According to r2SCAN+U, V3O5F3 [Cc] has a mh at 10° to the (100) plane normal of 1.9 m_e and a m* of holes at 10° from the c-axis of 12 m_e. According to r2SCAN, Sc2Pd5Ge (scandium palladium germanide) [Pbam] has an ε2^inter(0.5 eV) of 64, an ε2^inter(0.75 eV) of 34, an ε2^inter(1 eV) of 21, an ε2^inter(1.25 eV) of 19, an ε2^inter(1.5 eV) of 22 and an ε2^inter(2 eV) of 21. At the r2SCAN shifted to the HSE06 gap level, CsPaF6 (cesium protactinium fluoride) [R-3] shows a long-wavelength limit of the optical refractive index n∞ of 1.51, a high-frequency dielectric constant of 2.27, a n(589 nm) of 1.52, a Δn(λ → ∞) of 0.021, an optical birefringence at 589 nm of 0.022 and an Abbe no. of 73. According to r2SCAN+rVV10, C15H12BrN3O [P2_1] has an atomic volume of 10 A^3/atom. According to r2SCAN+rVV10, GeSe [I4/m] has a mean Bader atomic volume of germanium of 25.7 Å^3 and a mean Bader atomic volume of selenium of 29.6 Å^3. At the r2SCAN level, LuP3O9 [Cc] shows a mean Bader effective charge QB of Lu of 2.37 e, a mean Bader effective charge QB of P of 3.90 e and a mean Bader effective charge QB of O of -1.56 e. At the r2SCAN level, Ca2NbVO6 (calcium niobium vanadium oxide) [P-1] shows a ⟨μ_spin(V)⟩ including induced moments of 1.93 Bohr magnetons. At the r2SCAN level, CoRuIr2 [I4/mmm] shows a Co 3d orbital occupancy per atom of 7.7, a barycentre of the filled part of the Co 3d band referenced to the Fermi energy of -2.56 eV, a Ru 4d orbital occupancy per atom of 7.2, a barycentre of the filled part of the Ru 4d band referenced to the Fermi energy of -3.20 eV, an Ir 5d orbital occupancy per atom of 7.9 and a barycentre of the filled part of the Ir 5d band referenced to the Fermi energy of -3.69 eV. According to r2SCAN, the Zn-Al compound ZnAl5 [P4/mmm] (remark: metallic, and in good metals electrons carry most of the heat) has a Pugh ratio (K/G) of 2.25, a compressional wave velocity of 6.46 km/s, a transverse wave speed cT of 3.41 km/s, an average speed of sound of 3.81 km/s, a Debye temp. of 454 K and a glass limit of κ_lat of 1.2 W/m-K. According to r2SCAN, Ni5CuSi3 (nickel copper silicide) [P6_3/mcm] has a heat of formation of -0.4 eV/atom. According to r2SCAN, monoclinic fergusonite LuNbO4 has a shear modulus of elasticity of 64.9 GPa, an elastic modulus of 172 GPa, a Poisson's ratio (μ) of 0.32, a density of 7.75 g/cm³, a bulk modulus under hydrostatic loading of 160 GPa and a universal elastic anisotropy (AU) of 0.90. At the r2SCAN level, MgAlNpO6 (magnesium aluminum neptunium oxide) [P-31c] shows a heat of formation of -2.8 eV/atom. At the r2SCAN level, the Zr-Nb-Al compound ZrNbAl2 [Pnma] shows a perceptual lightness L* of 76, an a* coordinate in CIELAB color space of 3, a yellowness (b*) of 1 and a C* (CIELAB color) of 3. According to r2SCAN+rVV10, Li2BeI4 [I-42m] has an electron band mass of 0.53 m_e. According to r2SCAN, the Sr-Mg-Ga compound SrMg2Ga2 [I4/mmm] has a heat of formation of -0.4 eV/atom. According to r2SCAN, PbNp(PO4)2 [R-3] has a valence band effective density of states Nv at 300 K of 1.6e+21 per cm³, a separation of the two highest valence bands in the VBM spin channel of 0.00 eV and an absolute VBM↑–VBM↓ separation of 1.22 eV. At the r2SCAN+U level, FeTi3V2(PO4)6 [R3] shows a Fe 3d orbital occupancy per atom of 6.1, an occupied Fe 3d band center relative to the valence band maximum of -3.44 eV, a Ti 3d orbital occupancy per atom of 1.9, an occupied Ti 3d band center relative to the valence band maximum of -6.49 eV, a V 3d orbital occupancy per atom of 3.4 and an occupied V 3d band center relative to the valence band maximum of -1.20 eV. At the r2SCAN level, the Pt-Cu-Au compound PtCuAu2 [P4mm] shows a mean Bader atomic volume of platinum of 17.0 Å^3, a mean Bader atomic volume of copper of 10.3 Å^3 and a mean Bader atomic volume of gold of 17.2 Å^3. According to r2SCAN shifted to the HSE06 gap+SOC, K3CeAc3O8 (potassium cerium actinium oxide) [R-3m] has a long-wavelength limit of the optical refractive index n∞ of 1.79, a high-frequency dielectric constant of 3.19, a n(589 nm) of 1.82, a Δn(λ → ∞) of 0.114, an optical birefringence at 589 nm of 0.125 and an Abbe no. of 35. According to r2SCAN, Sc4Pt2CuZn [R-3m] has an unscreened Drude ħω_p of 4.65 eV, an energy of the lowest plasmon mode of 13.14 eV, a plasmonic quality factor −ε1/ε2 at 633 nm of 0.56, a solar-weighted absorptance of an optically thick sample of 41 %, a visible light transmission (VLT) through a 10 nm film of 58 % and a width of the hyperbolic region of 0.00 eV. At the r2SCAN+rVV10 level, HfGeSe6 [C2/m] shows an electron effective mass at 7° from the c axis of 0.12 m_e, an electron effective mass along [010] of 0.15 m_e and an electron effective mass at 7° from the normal to the bc plane of 1.1 m_e. According to r2SCAN+SOC, BaV2O6 (barium vanadium oxide) [C2/m] has a spin splitting of the valence band of 0.00 meV, a valence-band spin-splitting coefficient α of 0.00 eV Å, a conduction-band spin splitting of 0.00 meV and a spin-splitting coefficient αCB of 0.00 eV Å. According to r2SCAN, cubic Laves phase SrPd2 [Fd-3m] has a bulk modulus of 91 GPa. At the r2SCAN level, the Ca-Ir-Zn compound Ca3IrZn3 [C2/m] shows an atomic volume of 23 A^3/atom. According to r2SCAN, Ba2Pt7Al12 [P-6] has a reflectance trough wavelength of 430 nm and a dip reflectivity R_dip of 43 %. At the r2SCAN+rVV10 level, C5H6N2O4 [P-1] shows an elastic stiffness constant C11 of 21.4 GPa, an elastic stiffness constant C12 of 12.7 GPa, an elastic stiffness constant C13 of 8.6 GPa, an elastic stiffness constant C22 of 50.9 GPa, an elastic stiffness constant C23 of 12.3 GPa and an elastic stiffness constant C33 of 42.4 GPa. According to r2SCAN, Tm4Os7Ge6 (thulium osmium germanide) [Im-3m] has a reflectivity at 450 nm of 43 %, a reflectivity at 550 nm of 46 %, a reflectivity at 633 nm of 46 % and a reflectivity at 650 nm of 49 %. At the r2SCAN level, the La-Zn-Al compound La3ZnAl2 [P4/mmm] shows a mean Bader effective charge QB of La of 1.11 e, a mean Bader effective charge QB of Zn of -1.04 e and a mean Bader effective charge QB of Al of -1.15 e. At the r2SCAN level, HfZn2Ge (hafnium zinc germanide) [P4/mmm] shows a DOS at the Fermi level (SOC included) of 0.33 per eV per atom. According to r2SCAN+U, MnFe3Nb8O24 [P1] has a Js of 0.19 T. At the r2SCAN+rVV10 level, Sr4Sb2O [P2_1/m] shows an energy above the hull (EAH) of 105 meV per atom, a cohesive energy per atom of 4.06 eV/atom, a density of 4.42 g/cm³ and a ΔHf (incl. SOC) of -1.741 eV/atom. According to r2SCAN, In5Sb [Cmmm] has a Re(ε) at 633 nm of -37 and an imaginary part of the dielectric function at 633 nm of 24.